DFT results

Within DFT-PBEsol, Ba3STeSe (P2/c) (2 + 2 superlattice) is found to have a cell volume per atom of 36.3 Å³/atom.